Simulation summary

1. rock-salt MgO supercell with 1 of its 16 Mg atoms replaced by Be, (111) film coherently strained to NbN, space group Cm: r2SCAN+rVV10 (remark: not checked against measurements) calculated band gap 4.4 eV
2. rutile-type TiO2, epitaxial (101) film with 50% of the strain needed to match RhO2, P21/c symmetry: HSE06 on r2SCAN+rVV10 geometries (remark: not checked against measurements) calculated band gap 3.4 eV
3. rock salt-type AlN:Mg,Hf (12.5% Mg, 12.5% Hf, relative to all cations), zero stress, one Al36Mg6Hf6N48 special quasirandom structure (SQS): HSE06 on r2SCAN+rVV10 geometries (remark: this method missed its lab check) calculated band gap (counting any defect levels) 3.1 eV
4. a bilayer of WSSe (S-W-Se from the bottom) in AbA BaB stacking, sites lettered from the bottom, anions in capitals: r2SCAN+rVV10 (remark: not checked against measurements) calculated band gap 1.1 eV
5. wurtzite Al0.75Sc0.25N with La on 16.7% of the cation sites, (0001) film at -3% biaxial strain, one quasi-random Al28Sc12La8N48 cell: HSE06 on r2SCAN+rVV10 geometries (remark: this method missed its lab check) calculated band gap (counting any defect levels) 3.3 eV
6. P42/nmc ZrO2 containing 12.5 cation% Gd, 6.25 cation% Si and compensating vacancies on 3.12% of O sites, zero stress, one Zr26Gd4Si2O62 special quasirandom structure (SQS): DFT-HSE06 (remark: not checked against measurements; the tetragonal cell is distorted, and is tetragonal only on average; 4f levels left out) calculated band gap (counting any defect levels) 5.3 eV
7. zb-AlN:Ca,Hf with Ca on 12.5% and Hf on 12.5% of cation sites, zero stress, one Al36Ca6Hf6N48 special quasirandom structure (SQS): HSE06 on r2SCAN+rVV10 geometries (remark: this method missed its lab check) calculated band gap (counting any defect levels) 2.9 eV
8. polar orthorhombic ZrO2 (space group Pca2_1) with 3.12% of the cations replaced by La and 3.12% by Ta, σ = 0, Zr30LaTaO64 SQS (one configuration), homogeneous P reversal through Pbcm, O anions traversing the metal planes: HSE06 on r2SCAN+rVV10 geometries calculated band gap (at the transition state) 5.2 eV
9. wurtzite GaN with Lu on 25% of the cation sites, stress-free, one quasi-random Ga36Lu12N48 cell: DFT-HSE06 (remark: this method missed its lab check) calculated band gap (counting any defect levels) 3.2 eV
10. polar orthorhombic (Pca21) HfO2 with Gd on 12.5% of the cation sites and Nb on 12.5% of the cation sites, stress-free, one quasi-random Hf24Gd4Nb4O64 cell, uniform polarization reversal with the polar and spacer layers swapping roles: HSE06 on r2SCAN+rVV10 geometries (remark: 4f levels left out) calculated band gap (at the transition state) 4.8 eV
11. P42/nmc tetragonal ZrO2, Be on 3.12% of cation sites, compensating O vacancies on 1.56% of O sites, epitaxially strained to the (001) plane of the polar phase at 0% biaxial strain, in its own lowest-energy orientation, single Zr31BeO63 SQS: HSE06 on r2SCAN+rVV10 geometries (remark: not checked against measurements; the tetragonal cell is distorted, and is tetragonal only on average) calculated band gap (counting any defect levels) 5.6 eV
12. wurtzite AlN co-doped with Ca (8.33% of cation sites) and Hf (8.33% of cation sites), (0001) growth plane, +1% biaxial strain, disorder represented by a single quasi-random Al40Ca4Hf4N48 supercell: HSE06 on r2SCAN+rVV10 geometries (remark: this method missed its lab check) calculated band gap (counting any defect levels) 3.7 eV
13. bilayer of MoSSe (S-Mo-Se from the bottom) in AbA CaC stacking, stacking written from the bottom layer up, anion sites capitalized: r2SCAN+rVV10 (remark: not checked against measurements) calculated band gap 0.8 eV
14. P42/nmc HfO2 containing 12.5 cation% Gd, 6.25 cation% Ge and compensating vacancies on 3.12% of O sites, zero stress, one Hf26Gd4Ge2O62 special quasirandom structure (SQS): HSE06 on r2SCAN+rVV10 geometries (remark: not checked against measurements; the tetragonal cell is distorted, and is tetragonal only on average; 4f levels left out) calculated band gap (counting any defect levels) 5.9 eV
15. P42/nmc HfO2 containing 6.25 cation% Gd, 3.12 cation% Ti and compensating vacancies on 1.56% of O sites, zero stress, one Hf29Gd2TiO63 special quasirandom structure (SQS): DFT-HSE06 (remark: not checked against measurements; the tetragonal cell is distorted, and is tetragonal only on average; 4f levels left out) calculated band gap (counting any defect levels) 5.5 eV
16. rutile-type TiO2, P1 film, (101) orientation, epitaxially clamped to MoO2: HSE06 on r2SCAN+rVV10 geometries (remark: not checked against measurements) calculated band gap 3.6 eV